[r²SCAN] β-molybdenum diboride: D(E) averaged from about 0.2 eV below to about 0.2 eV above EF = 0.298 states/eV per atom, direction-averaged Drude plasma frequency = 6.283 eV, intraband plasma frequency ωp (E ∥ ab) = 5.550 eV, Drude plasma energy ħω_p along the c axis = 7.537 eV, orientationally averaged ρλ figure of merit = 8.887 10⁻¹⁶ Ω m², ρ0λ within the basal plane = 10.56 10⁻¹⁶ Ω m²
[PBEsol] tetragonal CaGaC (space group P4/nmm): D(E) averaged from about 0.2 eV below to about 0.2 eV above EF = 0.770 states/eV per atom, direction-averaged Drude plasma frequency = 4.137 eV, intraband plasma frequency ωp (E ∥ ab) = 4.895 eV, Drude plasma energy ħω_p along the c axis = 1.845 eV, orientationally averaged ρλ figure of merit = 11.62 10⁻¹⁶ Ω m², ρ0λ within the basal plane = 8.509 10⁻¹⁶ Ω m²
[WC] orthorhombic AgHgS (space group Cmcm): D(E) averaged from about 0.2 eV below to about 0.2 eV above EF = 0.384 states/eV per atom
[LDA] Cr3Si-type Nb₃Sb, under an applied pressure of 3 GPa (remark: doubtful): D(E) averaged from about 0.2 eV below to about 0.2 eV above EF = 0.463 states/eV per atom
[r²SCAN] tetragonal WMoN (space group I-4m2): D(E) averaged from about 0.2 eV below to about 0.2 eV above EF = 0.603 states/eV per atom, direction-averaged Drude plasma frequency = 5.287 eV, intraband plasma frequency ωp (E ∥ ab) = 5.610 eV, Drude plasma energy ħω_p along the c axis = 4.573 eV, orientationally averaged ρλ figure of merit = 8.458 10⁻¹⁶ Ω m², ρ0λ within the basal plane = 7.640 10⁻¹⁶ Ω m²
[PBE] LuS (space group Fm-3m), on the lattice of ScS: D(E) averaged from about 0.2 eV below to about 0.2 eV above EF = 0.378 states/eV per atom, average Fermi velocity = 10.20 10⁵ m/s
[LDA] cubic LuTl₃ (space group Pm-3m) (remark: doubtful): D(E) averaged from about 0.2 eV below to about 0.2 eV above EF = 0.402 states/eV per atom, average Fermi velocity = 7.964 10⁵ m/s
[WC] trigonal AgTiS₂ (space group P-3m1): D(E) averaged from about 0.2 eV below to about 0.2 eV above EF = 0.617 states/eV per atom, average Fermi velocity = 3.331 10⁵ m/s
[SCAN] tetragonal MoZrTiN₃ (space group I4mm), lattice fixed to that of HfZrTiN₃: D(E) averaged from about 0.2 eV below to about 0.2 eV above EF = 0.450 states/eV per atom
[PBE] tetragonal ordered W₀.₂₅Mo₀.₇₅ (space group P4/mmm), lattice fixed to that of NbMo₃: D(E) averaged from about 0.2 eV below to about 0.2 eV above EF = 0.587 states/eV per atom, average Fermi velocity = 5.772 10⁵ m/s
[PBE] LaRu2Si2 (space group I4/mmm), on the lattice of LaNi2Si2: D(E) averaged from about 0.2 eV below to about 0.2 eV above EF = 0.511 states/eV per atom
[revPBE] NbVC (space group P3m1): D(E) averaged from about 0.2 eV below to about 0.2 eV above EF = 0.555 states/eV per atom, average Fermi velocity = 2.346 10⁵ m/s
[r²SCAN] B2 ScRu: D(E) averaged from about 0.2 eV below to about 0.2 eV above EF = 0.828 states/eV per atom, average Fermi velocity = 5.728 10⁵ m/s
[LDA] tetragonal NaAlSi (space group P4/nmm), under an applied pressure of 6 GPa: D(E) averaged from about 0.2 eV below to about 0.2 eV above EF = 0.164 states/eV per atom
[PBEsol] B2 RuGa (space group Pm-3m), lattice fixed to that of RuAl: D(E) averaged from about 0.2 eV below to about 0.2 eV above EF = 0.869 states/eV per atom, average Fermi velocity = 4.900 10⁵ m/s, VRH shear modulus G = 108.9 GPa, modulus of elasticity (Hill average) = 284.5 GPa, elastic tensor component C11 = 351.9 GPa, elastic tensor component C12 = 191.0 GPa
[r²SCAN] gray antimony (Sb), (0001) biaxial strain, ε = -1% (remark: doubtful: the k-mesh, or the interpolation on it, may be too coarse): D(E) averaged from about 0.2 eV below to about 0.2 eV above EF = 0.083 states/eV per atom
[WC] hcp lanthanum, -2.25% biaxial strain parallel to (10-10), zero out-of-plane strain: D(E) averaged from about 0.2 eV below to about 0.2 eV above EF = 1.773 states/eV per atom
[r2SCAN+SOC] tetragonal Al₃Ag (space group P4/mmm): D(E) averaged from about 0.2 eV below to about 0.2 eV above EF = 0.325 states/eV per atom
[PBEsol] body-centered cubic tantalum metal, under an applied pressure of 16 GPa: D(E) averaged from about 0.2 eV below to about 0.2 eV above EF = 1.212 states/eV per atom, average Fermi velocity = 6.645 10⁵ m/s
[SCAN] ReSi (space group P213): D(E) averaged from about 0.2 eV below to about 0.2 eV above EF = 0.615 states/eV per atom
[r²SCAN] NbVN2 (space group P-6m2): D(E) averaged from about 0.2 eV below to about 0.2 eV above EF = 0.254 states/eV per atom, average Fermi velocity = 3.314 10⁵ m/s, direction-averaged Drude plasma frequency = 2.881 eV, intraband plasma frequency ωp (E ∥ ab) = 2.786 eV, Drude plasma energy ħω_p along the c axis = 3.064 eV, orientationally averaged ρλ figure of merit = 21.83 10⁻¹⁶ Ω m²
[PBE] GaAlNP (space group Pmm2) (remark: doubtful): D(E) averaged from about 0.2 eV below to about 0.2 eV above EF = 0.034 states/eV per atom
[r²SCAN] tetragonal LaAlGe (lanthanum aluminum germanide) (space group I4₁md) (remark: doubtful): D(E) averaged from about 0.2 eV below to about 0.2 eV above EF = 0.191 states/eV per atom
[r²SCAN] tetragonal AgAl (space group I4₁/amd): D(E) averaged from about 0.2 eV below to about 0.2 eV above EF = 0.338 states/eV per atom, average Fermi velocity = 10.13 10⁵ m/s
[PBEsol] Al3N2P (space group P3m1): D(E) averaged from about 0.2 eV below to about 0.2 eV above EF = 0.130 states/eV per atom, VRH shear modulus G = 59.38 GPa, modulus of elasticity (Hill average) = 154.6 GPa, elastic tensor component C11 = 205.5 GPa, elastic tensor component C12 = 61.34 GPa, elastic tensor component C13 = 88.71 GPa
[PBE] WC-type tantalum mononitride: D(E) averaged from about 0.2 eV below to about 0.2 eV above EF = 0.034 states/eV per atom
[r²SCAN] Cu3Au-type Pt₃Sn, under an applied pressure of 2 GPa: D(E) averaged from about 0.2 eV below to about 0.2 eV above EF = 0.273 states/eV per atom, average Fermi velocity = 3.271 10⁵ m/s
[r²SCAN] D022 vanadium trialuminide (space group I4/mmm), under an applied pressure of 3 GPa (remark: doubtful): D(E) averaged from about 0.2 eV below to about 0.2 eV above EF = 0.153 states/eV per atom
[PBEsol] Na2In (space group I4/mcm) (remark: doubtful): D(E) averaged from about 0.2 eV below to about 0.2 eV above EF = 0.403 states/eV per atom
[PBE] hexagonal WTiC₂ (space group P-6m2): D(E) averaged from about 0.2 eV below to about 0.2 eV above EF = 0.682 states/eV per atom, average Fermi velocity = 2.562 10⁵ m/s
[LDA] rock-salt SnAs (space group Fm-3m), -1% uniaxial strain along [001]: D(E) averaged from about 0.2 eV below to about 0.2 eV above EF = 0.307 states/eV per atom, average Fermi velocity = 15.27 10⁵ m/s
[PBE] AgCuAl (space group F-43m): D(E) averaged from about 0.2 eV below to about 0.2 eV above EF = 0.377 states/eV per atom, average Fermi velocity = 11.59 10⁵ m/s